Computed values

| crystal | symmetry | system | method | remark | result |
|---|---|---|---|---|---|
| non-crystalline In-Ga oxide of metal composition In:Ga = 1:2 | - | O atom (bonded to 1 In and 2 Ga; 3.05 Å from the defect) at an O vacancy (charge +2; the missing O was bonded to 3 In and 1 Ga; nearest metals In at 2.3 Å, In at 2.3 Å, Ga at 2.5 Å, In at 2.9 Å and Ga at 3.6 Å) | LAK on r²SCAN geometries | such values missed their lab check; a learned potential made the glass; includes a lasting rearrangement of the glass | ¹⁷O quadrupole coupling C_Q (eQV_zz/h) 4.99 MHz |
| Si | - | (C(i) + N(i)) complex, total spin moment of 1 μB in the 0 charge state and 0 μB in the -1 charge state | DD-r²SCAN + one-dimensional multiphonon theory with HSE06 coupling | other routes probably dominate; such values missed their lab check badly, and real capture can be far faster | direct nonradiative multiphonon electron capture cross section at T = 300 K, initial charge state 0 6.3e-16 cm² |
| the reaction Co(acac)3* → Co(CH3C(O)CHC(CH2)O)(acac)2* + H* on Co/Si-terminated CoSi(100) precovered with 1.9 N(CH3)2 per nm² | - | 1.56 nm² cell, acac: acetylacetonate | harmonic transition-state theory on r²SCAN+rVV10//rev-vdW-DF2 | the same calculation in rev-vdW-DF2 missed its lab check on clean surfaces' barriers; the energy of spin polarization is rev-vdW-DF2's; any barrier to entering the layer is left out; the slab's lower magnetic state isn't used; may be too fast, as any rise to the separated fragments isn't counted | log10(s_r) at 300 °C, with s_r the reactive sticking coefficient without blocking by the layer -0.5 |
| bare rutile SnO2(110) | - | ordered monolayer of the alcohol C8H18O (R-OH → RO* + H*, R = octyl, H* on a surface anion), 4.66 molecules per nm², 2 per cell | rev-vdW-DF2 | sensitive to the slab's thickness; protons moved, so the layer isn't quite the equation's product | N_gauche in the tails 1 per cell; mean molecule–substrate bond count 1 per molecule; mean molecule–substrate oxygen–tin bond distance 2.14 Å |
| S substituting for Si at the coincidence interface of tetragonal MoSi2(110) with Ti-terminated TiN(111) | - | substitutional at the most loosely packed Si site, 0.71 nm² per solute, 4:9 supercell matching, rotation 0.1°, in-plane strain in TiN of 0.9% and 0.6% | r²SCAN | not checked against measurements; an idealized interface, with no sites tried inside the TiN | bulk-to-segregation-site energy difference for the solute, substitutional in bulk MoSi2 as reference (negative = exothermic segregation) -0.59 eV |
| clean (001) facet of m-WO3 | - | band of the Mo-O stretch of O bonded to Mo (one mode per cell) at the reacting site after the step MoO2Cl2 → MoO2Cl* + Cl*, slab model with a cell area of 1.1 nm² | rev-vdW-DF2 | not checked against measurements; the product may have lower forms | out-of-plane IR intensity per cell 2.4 km/mol |
| the reaction Ru(CH2CHCHCH2)(PhEt)* → Ru(CH2CHCCH2)(PhEt)* + H* on Ru(10-15) precovered with 5.9 CO per nm² | - | 1.69 nm² cell, PhEt: ethylbenzene | rev-vdW-DF2 | - | C-H bond length in the transition state (breaking bond) 1.65 Å; magnitude of the imaginary vibrational wavenumber at the saddle point, slab kept rigid 711 cm-1; Bader charge on the adsorbate in the transition state (net) -0.23 e; ZPE correction to E_a,fwd -0.14 eV |
| C4H5O5⁻(aq) | - | singlet, protonated at alcohol O and carboxyl O; ligand, in any protonation state: L-malate | B3LYP-D4/C-PCM with no outer waters | - | maximum harmonic frequency ω_max 3693 cm-1 |
| α-Al2O3 | - | (Ca(Al) + F(O)) complex, charge +2, spin 1, about C1 symmetry, nucleus: O with 4 Al at 1.88 to 2.15 Å and 1 O at 2.13 Å, with the most spin | HSE | - | local p-channel spin population (PAW-sphere projection) 0.414 electrons |
| Al at the Σ3 (111)[1-10] symmetric tilt grain boundary of bcc W | - | areal solute density 1/0.70 nm⁻² | r²SCAN | not checked against measurements | free-surface segregation energy, ΔE_seg^FS, relative to substitutional solute in bulk W, with the solute where cleavage leaves it (negative = segregation favored) -1.42 eV |
| H/ZnO(10-10) (wurtzite, 6.0 H nm⁻² on the clean surface) | - | in-plane supercell area: 1.34 nm2 | rev-vdW-DF2//r²SCAN+rVV10 | - | shift of the vacuum level from the unmodified surface, relative to the potential deep in the slab 0.31 eV |
| the gas-phase insertion InCl3 + SiHCl → In(SiHCl2)Cl2 | - | - | ωB97X-D3(BJ) | - | partial charge on the product's indium atom (Hirshfeld scheme) 0.51 e; partial charge on the product's silicon atom (Hirshfeld scheme) 0.23 e |
| cubic O3Sc2 | - | (N(O) + V(O)) complex, charge-state-specific ground-state geometry | HSE | the supercell may bias an open shell's anisotropy; not checked against measurements | CTL (0/-1) referenced to the valence band edge, cell volume changed hydrostatically by -1.5% 4.565 eV; CTL (0/-1) referenced to the valence band edge, cell volume changed hydrostatically by +1.5% 4.547 eV; E_v-referenced 0/-1 charge-state transition energy at -2% biaxial strain in the (001) plane, most favourable orientation 4.499 eV; E_v-referenced 0/-1 charge-state transition energy at +2% biaxial strain in the (001) plane, most favourable orientation 4.449 eV; Fermi level above E_V at which the stable charge state changes between 0 and -1, for the lowest-energy defect orientation at -1% strain under uniaxial stress along [110] 4.551 eV; Fermi level above E_V at which the stable charge state changes between 0 and -1, for the lowest-energy defect orientation at +1% strain under uniaxial stress along [110] 4.542 eV |
| subsurface interstitial O under the Si-terminated hexagonal MoSi2(10-11) surface | - | the most weakly bound atom of an adsorbed layer of 9.8 O atoms/nm² (7 per cell), with the others left on the surface, most stable site 2.15 to 4.3 Å deep | rev-vdW-DF2 | this method missed its lab check on pure metals; the layer reconstructs the surface, and other reconstructions may be lower | energy referenced to oxygen adsorbed on the surface 3.30 eV |
| HfO2 | #29 | (C(O) + Mg(Hf)) complex, net charge +4, oxygen site of coordination number 4, defect symmetry C1 | HSE06 at r²SCAN's lattice | - | mean C–O distance (defect C to 3 O neighbours) 1.282 Å; mean Mg–O distance (defect Mg to 3 O neighbours) 1.913 Å |
| clean GaN(10-10) surface | - | C atom (in C5HF6O2; bonded to O and 2 C) of reacted hexafluoroacetylacetone (enol) (split into C5HF6O2 (on Ga and N) and H (on N)), adsorption density 1.01 nm⁻² | HSE06 ΔSCF on r²SCAN+rVV10 geometries | not checked against measurements; other products may be lower | relative C 1s binding energy (zero at C bonded to O and 2 C in Hhfac vapour, 1.31, 1.36 and 1.52 Å from the neighbouring heavy atoms) -2.63 eV |
| AlEt3 adsorbed on α-cristobalite SiO2(101) with 4.9 F per nm² | - | coverage 0.61 per nm², intact | ωB97M-V//r²SCAN+rVV10 | not checked against measurements; counts from the monomer, though the vapour can be largely dimers | binding energy to the surface (negative if bound) -0.71 eV |
| interstitial O in amorphous Ga-Zn-O with an Ga/Zn atomic ratio of 1/2 | - | site hosting a peroxide anion at net defect charge 0, cation–O distances 1.86 Å (Ga) and 2.09 Å (Zn) for one atom, 1.91 and 2.12 Å (both Zn) for the other, electron chemical potential at the CBM, ½O2 reference state | HSE | a learned potential made the glass; not checked against measurements, and a related check on crystals missed; a single hole may be bound too weakly; one site in one model; includes a lasting rearrangement of the glass; a lower form of another sort isn't counted | charged-state formation energy (q = -1) 0.15 eV |
| reaction of adsorbed AlF with adsorbed H to give adsorbed Al and adsorbed HF on the Al/Ru-terminated (110) surface of RuAl | - | - | rev-vdW-DF2 | - | Al-F bond length in the transition state (breaking bond) 2.85 Å; transition-state F–H distance for the bond being formed 0.97 Å; magnitude of the imaginary vibrational wavenumber at the saddle point, slab kept rigid 26 cm-1; Bader charge on the adsorbate in the transition state (net) 0.92 e; ZPE correction to E_a,fwd 0.05 eV |
| single free-standing layer of hexagonal BN | - | one impact of a neutral 5 eV O atom, incident along the normal, on a line that passes 0.71 Å from B at the top and 0.73 Å from N at the top, slab at 0 K, at the moment of the greatest force on the projectile | RPBE on r²SCAN geometries | not checked against measurements; one trajectory, not a mean | potential energy relative to the slab at rest and the projectile at infinity 2.30 eV |
| interstitial N atom in the vicinity of the SiO2/Si3N4 interface | - | 1.2 Å from interface 1 in a-SiO2, bonded to 1 N for q = +3 and to 3 Si for q = -3 | HSE | one site in one model; the defect moves or rebonds away from this site | net magnetic moment (spin only) in charge state -3 0.00 μB; shortest bond distance from the N atom, to a neighbouring Si, charge state -3 1.668 Å; IAO atomic charge of N for the defect in charge state -3 -1.17 e |
| InP | - | In(P) defect, charge +2, spin 1, about C3v symmetry, nucleus: In with 4 P at 2.55 to 2.59 Å, 6.3 Å from the atom with the most spin, mean of 3 alike | HSE | the ground state is unsure; the isotropic part lacks core polarization | ¹¹⁵In HFC tensor principal value closest to zero 15.7 MHz; intermediate-magnitude principal value of the ¹¹⁵In hyperfine tensor 16.2 MHz; largest-magnitude principal value of the ¹¹⁵In hyperfine tensor 25.1 MHz |
| O vacancy plus N close to the interface between monoclinic-phase HfO2(001) and amorphous SiO2 | - | 0.6 angstroms inside the SiO2 (amorphous) from interface 1 | HSE | one site in one model; the defect moves or rebonds away from this site; includes a wider rearrangement of the stack; its depth differs with its charge; this method missed its lab check | height of the +2/+1 charge-state transition level above the valence band maximum of monoclinic HfO2 1.75 eV |
| an N vacancy near the interface of Si3N4 on Si(001) | - | 0.3 Å into the amorphous Si3N4 from interface 1 | r²SCAN | one site in one model; the carrier is trapped on other atoms nearby; the defect moves or rebonds away from this site; the same calculation in HSE06 missed its lab check | 0/-1 CTL with respect to the VBM of Si 0.27 eV |
| the reaction HCHO* → CH2* + O* on Mo(110) precovered with 2.3 (EtCp) per nm² | - | 1.75 nm² cell | harmonic transition-state theory on r²SCAN+rVV10//rev-vdW-DF2 | the same calculation in rev-vdW-DF2 missed its lab check on clean surfaces' barriers; any barrier to entering the layer is left out | log10(s_r) at 300 °C, with s_r the reactive sticking coefficient without blocking by the layer 0.0 |
| amorphous-phase GeSe | - | reaction Ge-Se + CH3OH → Ge-OCH3 + H-Se of one molecule with one Ge-Se bond, at one 2.58 Å bond picked as typical, with the attacked Ge bonded to 2 Se and 1 Ge, and the leaving Se to 3 Ge at angles of 92° and 93° to the bond, in the product | r²SCAN+rVV10 | a learned potential made the glass; other bonds change too | Bader atomic charge Q of the attacked germanium centre 0.90 e; net Bader charge on the departing Se -0.29 e; Bader charge of the oxygen from the molecule -1.20 e; Bader charge of the transferred hydrogen 0.01 e |
| gas-phase dissociative ionization e⁻ + Ru(vtms)(CO)3 → Ru(vtms)(CO)2 + CO⁺ + 2 e⁻ | - | vtms: vinyltrimethylsilane | ωB97M-V//ωB97X-D3(BJ) | not checked against measurements | 0 K thermochemical threshold energy 15.60 eV |
| tetragonal O3SrTi | #140 | Tc(Ti) defect, total spin moment of 1 μB in the +2 charge state and 2 μB in the +1 charge state | DD-r²SCAN + one-dimensional multiphonon theory with HSE06 coupling | depends on the cell's size; may include a distortion of the host itself; from an extrapolated curve; other routes probably dominate; such values missed their lab check badly, and real capture can be far faster | direct nonradiative multiphonon electron capture cross section at T = 300 K, initial charge state +2 3.6e-19 cm² |
| surface reaction CH2CC(O)O(ads) + O(ads) → CHCC(O)O(ads) + OH(ads) on Ir(100) | - | - | harmonic transition-state theory on RPBE//rev-vdW-DF2 | - | log10 of the forward rate constant in s⁻¹ at 200 °C, per site at unit coverages 0.4; log10 of the forward rate constant in s⁻¹ at 300 °C, per site at unit coverages 2.5; log10 of the forward rate constant in s⁻¹ at 400 °C, per site at unit coverages 4.0; log₁₀(k_−1/s⁻¹), reverse step, per site with θ = 1 for each reacting adsorbate, T = 300 °C 0.4 |
| osmium-doped 2H-MoSe2 (P63/mmc) at a doping level of 6.7×10²⁰ atoms/cm³ (4.17% Mo-site substitution) | - | bulk layered crystal, periodic array of neutral dopants, at the undoped r2SCAN+rVV10 lattice, site symmetry mm2 | r²SCAN+rVV10 | not checked against measurements; another form is close in energy, and other methods may prefer it | mean bond distance between the osmium atom and its first neighbours 2.502 Å; shortest distance from Os to an atom in its first coordination shell 2.436 Å; largest first-shell Os–neighbor separation 2.535 Å; deviation of the osmium position from the ideal site 0.31 Å; average nearest-neighbor distance of the replaced atom in the undoped crystal 2.530 Å; average linear lattice expansion if the cell were free to relax 0.029 % |
| Ge2O≡Si• center near the interface of HfO2/SiO2 with Si0.75Ge0.25(001) coherently strained to Si | - | 0.4 Å into the Si0.75Ge0.25 from interface 4, the lower (001) face of Si0.75Ge0.25 against SiO2, total charge 0, reaction: Si• + HF → Si-F + H | HISS | one path at one site in one model; the released atom ends up bonded, not free; an end point may not be fully relaxed; more than one step, with one saddle converged; not checked against measurements | activation energy of the reverse reaction 2.87 eV |
| Co2Si | #62 | Co lattice sites left vacant at random, 12.0 per 100 lattice sites, i.e. 18% of the Co sublattice, ferromagnetic initialization, static lattice, directionally averaged, two-current model | r²SCAN + Kubo-Greenwood on PBEsol geometries | spin mixing could raise it; the host has few or slow carriers, so it may be off severalfold; any ferromagnetism of this host is weak, and may not be real; a cell changed shape, which a film might not allow; this functional tends to overestimate metals' moments | residual (zero-temperature) resistivity 176 μΩ-cm; specific residual resistivity of the defects ρ_0/c 15 μΩ cm per % of sites |